Y₄ZnGa₃(100) surface (space group Imm2), film thickness 7.9 Å; r2SCAN+rVV10; surface energy σ 1.4 J/m^2
Y₆Bi₅Te(010) surface (space group C2/m), film thickness 19.8 Å; r2SCAN+D3(BJ); computed Eg 0.0 eV
Hf2S (space group P63/mmc), Au substituting for Hf, 1 in 16; DFT (r2SCAN); substitutional energy 1.1 eV
Nb₄GeSe₈ (space group F4̄3m); DFT (PBEsol); volume 22 Å³/atom
La₂GaAl₄Si (space group Amm2); DFT (PBEsol); Γ-point frequency of the computational cell's topmost phonon branch 322.8 cm⁻¹
Ti3W2Zn (space group P4/mmm), (110) surface, 4.5 Å film; WC (remark: doubtful: it includes the strain energy of another functional's geometry); surface energy σ 2.6 J/m^2
MgBeSe₂(110) surface (space group I4̄2d), film thickness 6.0 Å; DFT (PBEsol); conduction band minimum below the vacuum level 3.6 eV
Ti₅AlSb₂ (space group C2/c), neutral Ti_Al, 32-site supercell, all Δμ = 0 relative to the elemental phases; r2SCAN+SOC (remark: doubtful: it includes the strain energy of another functional's geometry); defect formation enthalpy ΔHf 2.0 eV